Simulation summary

According to r²SCAN, Au2BiAs (R-3m) has an As 4s orbital occupancy per atom of 1.9, an As 4s-band center vs. EF (occupied states) of -11.02 eV, an As 4p orbital occupancy per atom of 3.7 and an As 4p-band center vs. EF (occupied states) of -3.66 eV.
According to r2SCAN+rVV10, C3H6N8 (P-1) has a C 2p orbital occupancy per atom of 1.8, a centroid of the occupied C 2p PDOS (E_VBM = 0) of -6.67 eV, a H 1s orbital occupancy per atom of 0.5, a centroid of the occupied H 1s PDOS (E_VBM = 0) of -8.09 eV, a N 2p orbital occupancy per atom of 3.6 and a centroid of the occupied N 2p PDOS (E_VBM = 0) of -5.46 eV.
According to r²SCAN, cubic PbTiO3 (Pm-3m) has an O 2p orbital occupancy per atom of 4.9 and a centroid of the occupied O 2p PDOS (E_VBM = 0) of -2.68 eV.
According to r²SCAN, Zr6Ni2N (C2/m, No. 12) has a Zr 4d orbital occupancy per atom of 3.0, a Zr 4d-band center vs. EF (occupied states) of -1.80 eV, a Ni 3d orbital occupancy per atom of 8.8, a Ni 3d-band center vs. EF (occupied states) of -2.47 eV, a N 2p orbital occupancy per atom of 4.1 and a N 2p-band center vs. EF (occupied states) of -4.86 eV.
According to r²SCAN, YPt2Sn (P63/mmc, No. 194) has an Y 4d orbital occupancy per atom of 2.0, an Y 4d-band center vs. EF (occupied states) of -2.84 eV, a Pt 5d orbital occupancy per atom of 9.0, a Pt 5d-band center vs. EF (occupied states) of -3.37 eV, a Sn 5s orbital occupancy per atom of 1.4 and a Sn 5s-band center vs. EF (occupied states) of -8.19 eV.
At the r²SCAN level, LaMgIn (Imma, No. 74) shows an In 5p orbital occupancy per atom of 2.6 and an In 5p-band center vs. EF (occupied states) of -2.03 eV.
At the r2SCAN+rVV10 level, Ba2PtSe (R-3m, No. 166) shows a Ba 5p orbital occupancy per atom of 6.0, a centroid of the occupied Ba 5p PDOS (E_VBM = 0) of -11.93 eV, a Pt 5d orbital occupancy per atom of 9.7, a centroid of the occupied Pt 5d PDOS (E_VBM = 0) of -0.70 eV, a Se 4p orbital occupancy per atom of 5.4 and a centroid of the occupied Se 4p PDOS (E_VBM = 0) of -0.99 eV.
According to r2SCAN+rVV10, C14H14IN3O3S (P-1) has a C 2p orbital occupancy per atom of 2.8, a centroid of the occupied C 2p PDOS (E_VBM = 0) of -5.33 eV, a H 1s orbital occupancy per atom of 0.7, a centroid of the occupied H 1s PDOS (E_VBM = 0) of -5.87 eV, an O 2p orbital occupancy per atom of 4.7 and a centroid of the occupied O 2p PDOS (E_VBM = 0) of -3.83 eV.
At the r2SCAN+rVV10 level, Ag3Br2Cl (P3m1, No. 156) shows an Ag 4d orbital occupancy per atom of 9.9, a centroid of the occupied Ag 4d PDOS (E_VBM = 0) of -2.36 eV, a Br 4p orbital occupancy per atom of 5.6, a centroid of the occupied Br 4p PDOS (E_VBM = 0) of -2.94 eV, a Cl 3p orbital occupancy per atom of 5.6 and a centroid of the occupied Cl 3p PDOS (E_VBM = 0) of -3.58 eV.
According to r²SCAN, LaIrGa2Al4 (P4/mmm, No. 123) has a Ga 4s orbital occupancy per atom of 1.0, a Ga 4s-band center vs. EF (occupied states) of -6.86 eV, a Ga 4p orbital occupancy per atom of 2.3, a Ga 4p-band center vs. EF (occupied states) of -2.88 eV, an Al 3p orbital occupancy per atom of 2.0 and an Al 3p-band center vs. EF (occupied states) of -3.77 eV.
According to r²SCAN, La4PdN2 (Cmcm) has a N 2p orbital occupancy per atom of 3.9 and a N 2p-band center vs. EF (occupied states) of -2.86 eV.
According to r2SCAN+U+rVV10, C12H20N2NiO12 (P-1, No. 2) has a N 2p orbital occupancy per atom of 3.7, a centroid of the occupied N 2p PDOS (E_VBM = 0) of -6.59 eV, a H 1s orbital occupancy per atom of 0.5, a centroid of the occupied H 1s PDOS (E_VBM = 0) of -6.86 eV, a Ni 3d orbital occupancy per atom of 8.2 and a centroid of the occupied Ni 3d PDOS (E_VBM = 0) of -2.12 eV.
According to r2SCAN+rVV10, α-Pb2BiVO6 has a Bi 6p orbital occupancy per atom of 1.3, a centroid of the occupied Bi 6p PDOS (E_VBM = 0) of -3.62 eV, a V 3d orbital occupancy per atom of 3.0, a centroid of the occupied V 3d PDOS (E_VBM = 0) of -3.59 eV, an O 2p orbital occupancy per atom of 4.9 and a centroid of the occupied O 2p PDOS (E_VBM = 0) of -2.62 eV.
At the r²SCAN level, BaY3Ru (Pmma) shows a Ba 5p orbital occupancy per atom of 5.9, a Ba 5p-band center vs. EF (occupied states) of -14.14 eV, an Y 4d orbital occupancy per atom of 2.0, an Y 4d-band center vs. EF (occupied states) of -1.47 eV, a Ru 4d orbital occupancy per atom of 7.5 and a Ru 4d-band center vs. EF (occupied states) of -2.31 eV.
At the r2SCAN+rVV10 level, Tl5ICl8 (I-4) shows a Tl 6s orbital occupancy per atom of 1.9, a centroid of the occupied Tl 6s PDOS (E_VBM = 0) of -3.22 eV, a Tl 6p orbital occupancy per atom of 0.8, an I 5p orbital occupancy per atom of 3.9, a Cl 3p orbital occupancy per atom of 5.4 and a centroid of the occupied Cl 3p PDOS (E_VBM = 0) of -2.25 eV.
According to r²SCAN, Ca4Hg3Cd (R-3m, No. 166) has a Hg 5d orbital occupancy per atom of 10, a Hg 5d-band center vs. EF (occupied states) of -7.54 eV, a Cd 4d orbital occupancy per atom of 10 and a Cd 4d-band center vs. EF (occupied states) of -9.00 eV.
According to r2SCAN+U, Na4PuO5 (I4/m, No. 87) has a Pu 6d orbital occupancy per atom of 1.7, a centroid of the occupied Pu 6d PDOS (E_VBM = 0) of -3.37 eV, a Pu 5f orbital occupancy per atom of 4.7, a centroid of the occupied Pu 5f PDOS (E_VBM = 0) of -1.95 eV, an O 2p orbital occupancy per atom of 4.8 and a centroid of the occupied O 2p PDOS (E_VBM = 0) of -2.28 eV.
At the r²SCAN level, Sr2Mg6Al3 (P-62m, No. 189) shows an Al 3p orbital occupancy per atom of 3.5 and an Al 3p-band center vs. EF (occupied states) of -1.48 eV.
According to r²SCAN, RhPd5Au6 (Immm) has a Rh 4d orbital occupancy per atom of 8.3, a Rh 4d-band center vs. EF (occupied states) of -1.92 eV, a Pd 4d orbital occupancy per atom of 9.4, a Pd 4d-band center vs. EF (occupied states) of -2.12 eV, an Au 5d orbital occupancy per atom of 9.7 and an Au 5d-band center vs. EF (occupied states) of -4.13 eV.
According to r2SCAN+rVV10, Cs2LiScAs2 (Ibam) has a Cs 5p orbital occupancy per atom of 5.9, a centroid of the occupied Cs 5p PDOS (E_VBM = 0) of -9.55 eV, a Sc 3d orbital occupancy per atom of 1.7, an As 4s orbital occupancy per atom of 1.7, a centroid of the occupied As 4s PDOS (E_VBM = 0) of -9.34 eV and an As 4p orbital occupancy per atom of 4.5.
According to r²SCAN, MgAg6Zn2 (C2/c) has an Ag 4d orbital occupancy per atom of 9.9, an Ag 4d-band center vs. EF (occupied states) of -5.17 eV, a Zn 3d orbital occupancy per atom of 10 and a Zn 3d-band center vs. EF (occupied states) of -7.72 eV.
At the r2SCAN+rVV10 level, PaCl4F (I4/m, No. 87) shows a Pa 6d orbital occupancy per atom of 1.7, a centroid of the occupied Pa 6d PDOS (E_VBM = 0) of -2.44 eV, a Pa 5f orbital occupancy per atom of 1.5, a centroid of the occupied Pa 5f PDOS (E_VBM = 0) of -1.17 eV, a Cl 3p orbital occupancy per atom of 5.2 and a centroid of the occupied Cl 3p PDOS (E_VBM = 0) of -1.18 eV.
According to r2SCAN+rVV10, Hg3(SO4)2(OH)2·H2O (C2/c, No. 15) has a Hg 5d orbital occupancy per atom of 9.9, a centroid of the occupied Hg 5d PDOS (E_VBM = 0) of -4.78 eV, a H 1s orbital occupancy per atom of 0.3, a centroid of the occupied H 1s PDOS (E_VBM = 0) of -6.84 eV, a S 3p orbital occupancy per atom of 1.2 and a centroid of the occupied S 3p PDOS (E_VBM = 0) of -6.25 eV.
At the r²SCAN level, Hf2NbZn (P4/mmm) shows a Hf 5d orbital occupancy per atom of 3.2, a Hf 5d-band center vs. EF (occupied states) of -1.75 eV, a Nb 4d orbital occupancy per atom of 4.5, a Nb 4d-band center vs. EF (occupied states) of -1.63 eV, a Zn 3d orbital occupancy per atom of 9.9 and a Zn 3d-band center vs. EF (occupied states) of -7.03 eV.